PBEsol predicts that C substituting for N in Y2InN (R-3m) (1 in 7) has a substitution energy of 2.62 eV.

PBEsol predicts that Li substituting for Ag in AgGa2Se4 (P-42m) (1 in 4) has a substitution energy of -1.60 eV.

HSE06 predicts that an As_N center (site 2 of 3) in α-P3N5 (C2/c, monoclinic) (1-in-20 replacement) has a substitution energy of 3.96 eV.

revTPSS gives a Se_S center (site 1 of 2) in Al1 Ga1 S3 (R32, rhombohedral) (1-in-24 replacement) (remark: doubtful: it includes the strain energy of another functional's geometry) a substitution energy of 0.41 eV.

PBEsol gives a C_N center (next to 3 Hf and 3 Mo) in Hf1 Mo1 N4 Zr2 (P3m1, trigonal) (1-in-16 replacement) a substitution energy of 0.79 eV.

PBEsol gives an Au_Hf center (15-fold site) in Ge3 Hf5 (P6_3/mcm, hexagonal) (1-in-20 replacement) a substitution energy of 1.57 eV.

PBEsol predicts that a K_Sr center in C1 Cs1 F1 O3 Sr1 (Amm2, orthorhombic) (1-in-4 replacement) (remark: doubtful: it relaxed to a cell whose proportions differ from the given one's by over 8%) has a substitution energy of 4.49 eV.

r2SCAN gives a Sb_Bi center in Bi1 Li1 (P4/mmm, tetragonal) (1-in-16 replacement) a substitution energy of -0.06 eV.